Computed values

MACE-MPA-0 (machine-learned potential) predicts that germanium-site tantalum in rutile GeO<sub>2</sub> (substituted fraction x = 1/8) has a substitution energy of -3.30 eV.